First-principles data

## gas-phase protonolysis TS for GaF3 + CH3C(O)OH → Ga(CH3C(O)O)F2 + HF, singlet path
ωB97X-D3(BJ) results
r(Ga–F) for the bond being broken: 2.14 Å
Ga-F Mayer bond order (breaking bond): 0.31
r(H–O) for the bond being broken: 1.70 Å
H-O Mayer bond order (breaking bond): 0.06
forming Ga–O bond length: 1.91 Å
Mayer bond order of the developing gallium–oxygen bond: 0.96